Computed values

## free-standing 2H-MoTe2 monolayer with an Cr interstitial inside the layer
HSE06 results
remark: the spin is unsure; such sites, shapes and spins missed their lab check
N_↑ − N_↓ (q = -1): 3 μ_B

## gaseous PCl2(NEt2), name: dichloro(diethylamino)phosphine
r2SCAN-D4//ωB97X-D3(BJ) results
remark: not checked against measurements; the ion is at best metastable
IP_ad: 8.10 eV

## wurtzite AlN doped with 4.17% Nd on the cation sites, zero stress, single Al46Nd2N48 SQS, monodomain state
LDA results
remark: the same calculation in r2SCAN+rVV10 missed its lab check
piezoelectric modulus d33: 6.7 pm/V
piezoelectric modulus d31: -2.8 pm/V
piezoelectric modulus d15: -4.1 pm/V
d33,f with in-plane substrate clamping, along c: 4.81 pm/V

## a-HfO2 slab with 6.7 surface OH per nm², reaction O-H* + benzaldehyde → O-(benzaldehyde·H)*, lateral cell area: 1.19 nm²
r2SCAN+rVV10 results
remark: not checked against measurements; one patch of a glass that a learned potential made
energy of the adsorbed products relative to the separated reactants: -0.83 eV

## zinc-blende-type ZnO alloyed with Cd at a cation fraction of 8.33%, cell and ions relaxed to zero stress, single Zn44Cd4O48 SQS cell
LDA results
remark: not checked against measurements
lattice constant a: 4.530 Å

## polar orthorhombic (Pca21) HfO2 with uncompensated vacancies on 1.56% of the O sites, (111) film at +2% biaxial strain, Hf32O63 cell, uniform polarization reversal with the polar and spacer layers swapping roles
HSE06 on r2SCAN+rVV10 geometries results
remark: another path to the same state is lower
computed band gap (at the transition state): 2.84 eV

## hydroxylated m-ZrO2(-111) with 4.5 bridging OH/nm², tetrakis(dimethylamido)hafnium adsorbed on a full inhibitor layer of butylphosphonic acid (bound by BuPO3H2 + OH* → PC4H10O3* + H2O; 4.5 per nm²), less one molecule per cell,, lateral cell area: 1.33 nm²
transition-state theory on HSE06-D3(BJ)//r2SCAN+rVV10 results
remark: not checked against measurements; the reference layer relaxed to a lower form; with estimated vibrations
Arrhenius activation energy of molecular desorption at 250 °C: 0.79 eV
log10 of the rate constant for non-dissociative desorption in s⁻¹ at 150 °C: 9.7
log10 of the rate constant for non-dissociative desorption in s⁻¹ at 250 °C: 11.5
log10 of the rate constant for non-dissociative desorption in s⁻¹ at 350 °C: 12.7

## tetragonal P42/nmc ZrO2 with Y and Ta substituting 6.25% and 6.25% of the cations, respectively, cell and ions relaxed to zero stress, single Zr28Y2Ta2O64 SQS cell
PBEsol results
remark: not checked against measurements
short lattice constant of the pseudocubic cell: 5.076 Å
pseudocubic lattice parameter bpc, with apc ≤ bpc ≤ cpc: 5.089 Å
longest pseudocubic lattice parameter: 5.182 Å

## hydroxylated wurtzite ZnO(0001), with 5.6 bridging OH per nm², surface Zn atom (bonded to 3 O, and to O of the adsorbate; 1.3 Å below the adsorbate-free surface's top heavy atom) beside reacted acetic acid (split into C2H3O2 (on Zn) and H (on O)), coverage 0.92 per nm²
r2SCAN+rVV10 results
remark: the slab has an unscreened polarization field; other products may be lower
smallest bonded Zn–O distance: 1.94 Å
max. Zn-O bond distance: 1.96 Å
Zn–O bond length to the adsorbate: 2.01 Å

## silicon carbide (SiC) (space group No. 186), substitutional Al on the Si site at the (4,1) stacking fault on the (0001) plane, 4H crystal, Zhdanov numbers ordered toward the Si face, Q = -1, vs. the same defect on a hexagonal bulk site on the energetically favored side of the polar fault
r2SCAN (VASP) results
remark: not checked against measurements; uncertain by about 0.005 eV from the potential step across the fault
site energy at 0.3 Å from the fault center toward the cation face (cubic stacking): 0.014 eV
segregation energy E_seg (negative if favorable) in locally cubic stacking, 2.2 Å from the fault center on the anion-face side: 0.082 eV
site energy at 2.8 Å from the fault center toward the cation face (hexagonal stacking): -0.065 eV
segregation energy E_seg (negative if favorable) in locally cubic stacking, 4.7 Å from the fault center on the anion-face side: 0.086 eV
segregation energy E_seg (negative if favorable) in locally cubic stacking, 9.8 Å from the fault center on the anion-face side: 0.077 eV

## beta-silicon nitride, H_{i}–Ti_{Si} complex, charge -2, spin 1/2, about Cs symmetry, nucleus: Si with 4 N at 1.67 to 1.82 Å and 1 H at 1.75 Å, 2.84 Å from the atom with the most spin, mean of 2 alike
DD-PBE0 on HSE06 geometries results
N↑ − N↓ in the atom's Voronoi cell: 0.004 electrons

## the reaction Al(C2H5)Br* → Al(C2H5)* + Br* on Al-terminated γ-TiAl(110)
RPBE//rev-vdW-DF2 results
forward barrier Ea,fwd, referenced to the adsorbed reactant: 0.09 eV